Computed values

When the gas-phase electron-impact dissociative ionization RuF3Cl + e⁻ → F⁺ + RuF2Cl + 2e⁻ is calculated with B2GP-PLYP-D3(BJ)//ωB97X-D3(BJ) (remark: not checked against measurements; a ground state's spin is unsure), the E_th (thermochemical, 0 K) is 20.50 eV.
We ran DFT-PBEsol on HfO2 (monoclinic, P21/c) with an overall Al cation-site occupancy of 12.5%, a compensating O-site vacancy fraction of 3.12% and dopants filling in sequence consecutive cation planes parallel to the polar phase's ac plane (supercell of Hf28Al4O62, σ_ij = 0 for all components) (remark: not checked against measurements) and found that its relative energy (polar Pca2_1 phase = 0) is -57.0 meV per formula unit.
We ran ωB97X-D3(BJ) on gaseous BH(CO)⁺ (doublet, cation of: carbonylhydridoboron) and found that its E_ZPE is 0.454 eV, its harmonic wavenumber of the lowest-frequency vibration is 131 cm⁻¹ and its maximum harmonic vibrational wavenumber is 2874 cm⁻¹.
We ran DFT (r2SCAN) on S at the (11-23)[1-100] symmetric tilt grain boundary in hcp Ru (one solute atom per 0.83 nm²) (remark: only its sign was checked against measurements; the host has moments that may be an artifact) and found that its ΔW_sep per solute atom (Rice-Wang), as-cleaved solute site, negative for embrittlement is -2.55 eV and its change in the Griffith work of interfacial separation due to the solute (solute left at the site where cleavage finds it) is -0.49 J m-2.
We ran ωB97M-V//ωB97X-D3(BJ) on the gas-phase dissociation TMDSO⁺ → (CH3)2SiHOSi(CH3)2 + H⁺ (parent molecule: 1,1,3,3-tetramethyldisiloxane) (remark: not checked against measurements) and found that its ΔE_diss(0 K) is 8.13 eV.
We ran HSE06 ΔSCF on r2SCAN geometries on an O atom (neighbours Zn at 2.03 Å (which has 4 O), In at 2.15 Å (5 O), In at 2.28 Å (5 O), In at 2.32 Å (5 O); 2.6 Å from the defect) at an O vacancy (charge +2; the missing O was bonded to 4 In and 1 Zn; nearest metals Zn at 2.2 Å, In at 2.5 Å, In at 2.6 Å, In at 2.7 Å and In at 2.8 Å) in amorphous In-Zn-O with In:Zn = 5:1 (remark: not checked against measurements; a learned potential made the glass; without the cell's charged background, about 0.2 eV higher per unit of positive charge) and found that its O 1s BE shift vs. mean O BE of the defect-free film is 0.35 eV.
When an O atom (bonded to 2 In, 1 Ga and 1 Zn; 2.99 Å from the defect) at an O vacancy holding two H (charge +2; as one H on metal and a hydroxyl; the missing O was bonded to 3 In and 1 Zn; nearest metals Zn at 1.7 Å, In at 2.2 Å, In at 2.3 Å, In at 2.5 Å and Zn at 3.0 Å) in amorphous InGaZnO4 is calculated with DFT (r2SCAN) (remark: such values missed their lab check; a learned potential made the glass), the ¹⁷O C_Q is 3.01 MHz and the electric field gradient asymmetry parameter is 0.20.
We ran PBEsol (partly with r2SCAN force constants) + T-matrix and Boltzmann transport on molybdenum on the aluminum site (Mo_Al) in B3 AlP (defect density 1e20 cm-3, +1 charge state, 2 unpaired spins, electron-phonon scattering not included) (remark: the same calculation in r2SCAN missed its lab check on dopants that give free carriers; the defect's scattering is probably a little low; leaves out scattering by the defect's spin or reorientation) and found that its relative decrease in lattice thermal conductivity κ_L at room temperature is 52 % and its additional thermal resistivity at room temperature is 13 m K/kW.
We ran transition-state theory on HSE06-D3(BJ)//r2SCAN+rVV10 on the reaction Mo(CO)6 → Mo(CO)5* + CO at a full inhibitor layer of pivalic acid (bound by tBuCOOH + NH2* → C5H9O2* + NH3; 3.4 per nm²), less one molecule per cell, on amorphous Si3N4 with 4.3 NH2 and 4.3 NH per nm² (1.16 nm² cell, gas at 10 Pa) (remark: not checked against measurements; its edge-sharing tetrahedra may be unusually reactive; one patch of a glass that a learned potential made; the slab has a lower form; with estimated vibrations) and found that its log k (base 10, k in s⁻¹) for the surface reaction from the adsorbed state at 250 °C is -5.2.
When the etch step (*O)Si(OH)3 + H2O(g) → *OH + Si(OH)4(g) (H2O breaking the last Si-O back bond, with a neighbouring group of the surface as the proton's relay; once the site has reacted with 1 H2O) on (0001)-oriented α-quartz (SiO2) with 9.7 × 10¹⁴ geminal surface hydroxyls per cm² (A_cell = 1.44 nm²) is calculated with r2SCAN+rVV10, the pre-reaction highest occupied energy level of the slab with respect to vacuum is -7.94 eV, the E_LUMO − E_vac of the slab before reaction is -1.64 eV and the change Δp in the outward component of the cell's electric dipole moment from the starting surface to the activated complex is -0.05 e Å.
When N-doped amorphous Ga-Zn-O (one N_O, Ga:Zn = 5:1) (site: O, original bonds: O–Ga 1.79 Å, O–Ga 1.88 Å, O–Ga 1.91 Å) is calculated with HISS (remark: a learned potential made the glass; not checked against measurements, and a related check on crystals missed; one site in one model), the reaction energy E_r for occupying the vacant O site from ½N2 (charge state going from 0 to -1, electron chemical potential at the CBM, negative if downhill) is -0.90 eV.
When a Ga atom (neighbours O at 1.81, 1.81, 1.86 and 1.92 Å; nearest metal Zn at 2.95 Å; 4.54 Å from the defect) at an O vacancy (charge +1; the missing O was bonded to 2 Ga and 1 Zn; nearest metals Ga at 1.7 Å, Ga at 1.9 Å, Zn at 2.6 Å, Zn at 2.8 Å and Ga at 3.3 Å) in amorphous Ga-Zn-O with Ga:Zn = 1:1 is calculated with LAK on r2SCAN geometries (remark: a learned potential made the glass; it may ionize in a larger cell; this form is never the stable one in HSE06), the s contribution to the local spin moment in the PAW sphere is 0.004 electrons, the spin-up minus spin-down p occupancy of the atom's PAW sphere is 0.005 electrons and the on-site d spin population (PAW sphere) is 0.001 electrons.
We ran ωB97M-V//ωB97X-D3(BJ) on Br⁻ formation from gaseous ReBr5 by electron-induced ion-pair dissociation, leaving ReBr4⁺ (remark: not checked against measurements) and found that its E_th (thermochemical, 0 K) is 6.62 eV.
When the gas-phase dissociative ionization e⁻ + SiF3(O2CH) → SiF3⁺ + O2CH + 2 e⁻ is calculated with ωB97M-V//ωB97X-D3(BJ) (remark: not checked against measurements), the E_th (thermochemical, 0 K) is 14.51 eV.
We ran r2SCAN on r2SCAN+rVV10 geometries on a C atom (bonded to 2 O and C) of intact adsorbed acetic acid on bare Si0.5Ge0.5(100) slab with surface dimers buckled in a p(2 × 2) pattern (adsorption density 0.82 nm⁻²) (remark: one random arrangement of the alloy; less sure, as electrons probably drifted into a level that the hole pulls down) and found that its Bader charge of C with the core hole (hole charge included) is 0.35 e and its number of electrons gained by the adsorbate on core-hole formation from Bader analysis, which overestimates the charge transfer is 0.82.
When cubic Mo in Im-3m (stretched equally in all directions within (100), thickness unconstrained) is calculated with DFT (r2SCAN), the biaxial modulus in the linear elastic regime is 541 GPa.